Computed values

According to B3LYP, BaFe2Se3 (Pnma) has a formation energy of -1.19 eV/atom. At the LAK level, beta-FeSe (P4/nmm) shows a formation energy of -0.41 eV/atom. In experiments on FeSe (P4/nmm), the formation enthalpy is -75.3 kJ/mol (298 K). According to PBE+D3, GdAgGe (P-62m) has a formation energy of -0.70 eV/atom. At the r²SCAN, corrected for spin-orbit coupling level, K2Sn2S5 (C2/c) shows a formation energy of -0.91 eV/atom.